First-principles data

## MgScTe₂I (space group I4̄m2, no. 119)
MS2 results
computed E_gap: 1.20 eV